DFT results

Compound & Case & Theory & Remark & ⁶⁷Zn NQCC (C_Q) [MHz] \\
\hline
non-crystalline In-Zn oxide of metal composition In:Zn = 1:5 & Zn atom (bonded to 3 O and 1 H; to 4 O without the defect; 1.88 Å from the defect) at an O vacancy holding one H (charge -1; as H on metal; the missing O was bonded to 4 Zn; nearest metals Zn at 1.9 Å, Zn at 1.9 Å, Zn at 2.0 Å, Zn at 2.5 Å and In at 3.0 Å) & LAK on r2SCAN geometries & such values missed their lab check; a learned potential made the glass; it may ionize in a larger cell; metals trap two of the electrons, and in HSE06 such forms are almost never as stable as charge +1 & 29.0 \\